Q: What does r²SCAN+rVV10 give for the reaction La-O + HF → La-F + H-O of one molecule with one La-O bond in LaAlO$_{3}$ glass (at one 2.22 Å bond picked for a low product, with the attacked La bonded to 6 O, and the leaving O to 3 La at angles of 118° and 127° to the bond, before the molecule comes) (remark: a learned potential made the glass)?
A: The Bader charge of the attacked La is 2.17 e and the Bader charge of the leaving O is -1.34 e.